Computed values

AM05 run on Ti₂CuH₂ [I4/mmm], gold-on-copper substitution, sublattice concentration 1/5 (remark: doubtful: it includes the strain energy of another functional's geometry) finished: substitutional energy = -0.59 eV